Simulation summary

Dicarbonyl(methylcyclopentadienyl)(nitrosyl)molybdenum adsorbed on a full inhibitor layer of aniline (bound by aniline → C6H6N* + ½ H2; 2.7 per nm²), less one molecule per cell, on bare W(110) surface (1.48 nm² supercell) was studied in transition-state theory on r2SCAN+rVV10 (remark: not checked against measurements; with estimated vibrations), where its Arrhenius activation energy Ea,des for desorption of the intact molecule, T = 250 °C equals 1.22 eV, its log10(ν_des / s⁻¹) for desorption of the intact molecule at 250 °C equals 22.1, its log10[k_des,mol (s⁻¹)] at 150 °C equals 7.5, its log10[k_des,mol (s⁻¹)] at 250 °C equals 10.3 and its log10[k_des,mol (s⁻¹)] at 350 °C equals 12.2.
Tetrakis(ethylmethylamido)hafnium adsorbed on HfO2 (amorphous, 6.7 surface F per nm²) (1.19 nm² supercell) was studied in transition-state theory on HSE06-D3(BJ)//r2SCAN+rVV10 (remark: not checked against measurements; crowded by its periodic images; one patch of a glass that a learned potential made; the slab has a lower form), where its Arrhenius activation energy Ea,des for desorption of the intact molecule, T = 250 °C equals 2.76 eV, its log10[k_des,mol (s⁻¹)] at 150 °C equals -9.4, its log10[k_des,mol (s⁻¹)] at 250 °C equals -3.1, its log10[k_des,mol (s⁻¹)] at 350 °C equals 1.1 and its log10[k_des,mol (s⁻¹)] at 450 °C equals 4.2.
Within transition-state theory on optB88-vdW//r2SCAN+rVV10, bis(acetylacetonato)dicarbonylruthenium adsorbed on a full inhibitor layer of bis(dimethylamino)dimethylsilane (bound by SiMe2(NMe2)2 → SiC6H17N2* + ½ H2; 1.9 per nm²) on bare Ru(0001) surface (1.57 nm² supercell) (remark: not checked against measurements; with estimated vibrations) is found to have an Arrhenius activation energy Ea,des for desorption of the intact molecule, T = 250 °C of 0.86 eV, a log10[k_des,mol (s⁻¹)] at 150 °C of 8.5, a log10[k_des,mol (s⁻¹)] at 250 °C of 10.5 and a log10[k_des,mol (s⁻¹)] at 350 °C of 11.8.
Bis(ethylcyclopentadienyl)ruthenium adsorbed on a full inhibitor layer of benzoic acid (bound by PhCOOH + OH* → C7H5O2* + H2O; 3.4 per nm²), less one molecule per cell, on amorphous SiO2 with 4.1 OH per nm² (1.45 nm² cell) was studied in transition-state theory on optB88-vdW//r2SCAN+rVV10 (remark: not checked against measurements; one patch of a glass that a learned potential made; the slab has a lower form; with estimated vibrations), where its Arrhenius activation energy Ea,des for desorption of the intact molecule, T = 250 °C equals 1.49 eV, its log10[k_des,mol (s⁻¹)] at 150 °C equals 0.5, its log10[k_des,mol (s⁻¹)] at 250 °C equals 3.9 and its log10[k_des,mol (s⁻¹)] at 350 °C equals 6.2.
Bis(ethylcyclopentadienyl)ruthenium adsorbed on a full inhibitor layer of pentanenitrile (bound by BuCN → C5H8N* + ½ H2; 2.8 per nm²), less one molecule per cell, on clean (100)-oriented TiN surface (1.78 nm² supercell) was studied in transition-state theory on rev-vdW-DF2//r2SCAN+rVV10 (remark: not checked against measurements; its electronic state is in doubt; with estimated vibrations), where its Arrhenius activation energy Ea,des for desorption of the intact molecule, T = 250 °C equals 1.14 eV, its log10[k_des,mol (s⁻¹)] at 150 °C equals 4.6, its log10[k_des,mol (s⁻¹)] at 250 °C equals 7.2 and its log10[k_des,mol (s⁻¹)] at 350 °C equals 9.0.
Within transition-state theory on HSE06-D3(BJ)//r2SCAN+rVV10, tricarbonyl(trimethylenemethane)ruthenium adsorbed on a full inhibitor layer of butanethiol (bound by BuSH + OH* → C4H9S* + H2O; 4.1 per nm²) on amorphous MoO3 with an OH density of 4.1 nm⁻², as a model of native Mo oxide (1.46 nm² supercell) (remark: not checked against measurements; one patch of a glass that a learned potential made; with estimated vibrations) is found to have an Arrhenius activation energy Ea,des for desorption of the intact molecule, T = 250 °C of 0.64 eV, a log10[k_des,mol (s⁻¹)] at 150 °C of 9.9, a log10[k_des,mol (s⁻¹)] at 250 °C of 11.4 and a log10[k_des,mol (s⁻¹)] at 350 °C of 12.4.
H2 adsorbed on disordered RuO2 layer on Ru(0001), with 3.8 OH per nm² (a model of ruthenium's native oxide), carrying the product of O-H* + MoO2Br2 → O-MoO2Br* + HBr (1.57 nm² supercell) was studied in transition-state theory on optB88-vdW//r2SCAN+rVV10 (remark: not checked against measurements; its electronic state is in doubt; one patch of a glass that a learned potential made), where its Arrhenius activation energy Ea,des for desorption of the intact molecule, T = 250 °C equals 0.02 eV, its log10[k_des,mol (s⁻¹)] at 150 °C equals 12.5, its log10[k_des,mol (s⁻¹)] at 250 °C equals 12.6, its log10[k_des,mol (s⁻¹)] at 350 °C equals 12.6 and its log10[k_des,mol (s⁻¹)] at 450 °C equals 12.6.
Within transition-state theory on r2SCAN+rVV10, Mo(CO)6 adsorbed on a full inhibitor layer of octylphosphonic acid (bound by OctPO3H2 + NH2* → PC8H18O3* + NH3; 4.3 per nm²) on amorphous Si3N4 with 4.3 NH2 and 4.3 NH per nm² (1.16 nm² cell) (remark: not checked against measurements; one patch of a glass that a learned potential made; the slab has a lower form; with estimated vibrations) is found to have an Arrhenius activation energy Ea,des for desorption of the intact molecule, T = 250 °C of 0.38 eV, a log10(ν_des / s⁻¹) for desorption of the intact molecule at 250 °C of 16.4, a log10[k_des,mol (s⁻¹)] at 150 °C of 11.9 and a log10[k_des,mol (s⁻¹)] at 250 °C of 12.8.